Computed values

bare Ru(0001), reaction C7H18NSi* → CH2* + C6H16NSi* at a full inhibitor layer of (diethylamino)trimethylsilane (bound by SiMe3(NEt2) → SiC7H18N* + ½ H2; 1.9 per nm²), 1.57 nm² cell by optB88-vdW//r2SCAN+rVV10 (remark: r2SCAN+rVV10 missed its lab check on layers' densities and losses; the products may lie far above their lowest places) => reaction energy ΔE, products in the adsorbed state 0.03 eV
amorphous HfO2 surface bearing 6.7 OH groups per nm², reaction C6H15Si* + H2O → C6H16OSi + H* at a full inhibitor layer of butyl(dimethylamino)dimethylsilane (bound by SiMe2(nBu)(NMe2) + H* → SiC6H15* + C2H7N; 2.5 per nm²), in-plane cell area 1.19 nm², pressure of the gas 10 Pa by transition-state theory on r2SCAN+rVV10 (remark: this method missed its lab check on layers' densities and losses; one patch of a glass that a learned potential made; other bonds change too; the loss may only thin the layer; the saddle may be that of another motion; with estimated vibrations) => base-10 logarithm of the per-site net rate in s⁻¹ at 150 °C, assuming no competing reactions -4.7, base-10 logarithm of the per-site net rate in s⁻¹ at 250 °C, assuming no competing reactions -2.0, base-10 logarithm of the per-site net rate in s⁻¹ at 350 °C, assuming no competing reactions -0.9, base-10 logarithm of the per-site net rate in s⁻¹ at 450 °C, assuming no competing reactions -0.5
clean tungsten (110) surface, reaction [C4H9S]* + Hf(OtBu)4 → OtBu* + [C4H9S]Hf(OtBu)3 (Hf(OtBu)4 = tetrakis(tert-butoxo)hafnium) at a full inhibitor layer of butanethiol (bound by BuSH → C4H9S* + ½ H2; 6.1 per nm²), less one molecule per cell,, A = 1.48 nm² per cell by r2SCAN+rVV10 (remark: not checked against measurements; from a constrained structure, not a true saddle; the reference layer relaxed to a lower form) => ETS relative to the separated reactants 7.83 eV, transition-state energy relative to the adsorbed state 8.77 eV
bare TiN(100), reaction [C8H17S]* + Ru(tmm)(CO)3 → [C8H17S]Ru(tmm)(CO)2* + CO (Ru(tmm)(CO)3 = tricarbonyl(trimethylenemethane)ruthenium) at a full inhibitor layer of 1-octanethiol (bound by OctSH → C8H17S* + ½ H2; 5.6 per nm²), less one molecule per cell,, 1.78 nm² cell, gas at 10 Pa by transition-state theory on rev-vdW-DF2//r2SCAN+rVV10 (remark: not checked against measurements; from a constrained structure, not a true saddle; the reference layer relaxed to a lower form; with estimated vibrations) => log10 of the reactive sticking coefficient at 250 °C -36.4
amorphous SiO2 with 4.1 OH per nm², reaction O-H* + Hf(NMe2)4 → O-Hf(NMe2)3* + HNMe2 (Hf(NMe2)4 = tetrakis(dimethylamido)hafnium) at a full inhibitor layer of (dimethylamino)dimethyl(octyl)silane (bound by SiMe2(nOct)(NMe2) + H* → SiC10H23* + C2H7N; 2.8 per nm²), 1.45 nm² cell, gas at 10 Pa by transition-state theory on rev-vdW-DF2//r2SCAN+rVV10 (remark: not checked against measurements; a higher saddle may lie on the way; an unconfirmed saddle; one patch of a glass that a learned potential made; the separated products may be too high; the slab has a lower form; with estimated vibrations) => base-10 logarithm of the per-site net rate in s⁻¹ at 150 °C, assuming no competing reactions -31.4, base-10 logarithm of the per-site net rate in s⁻¹ at 250 °C, assuming no competing reactions -26.5, base-10 logarithm of the per-site net rate in s⁻¹ at 350 °C, assuming no competing reactions -23.1
bare Cu(110), HfCl4 adsorbed on a full inhibitor layer of aniline (bound by aniline → C6H6N* + ½ H2; 3.7 per nm²), less one molecule per cell,, 1.08 nm² cell, gas at 10 Pa by transition-state theory on r2SCAN+rVV10 (remark: not checked against measurements; with estimated vibrations) => log10 of the equilibrium site occupancy (fraction of sites) by the intact molecule at 250 °C, neglecting reactions 0.0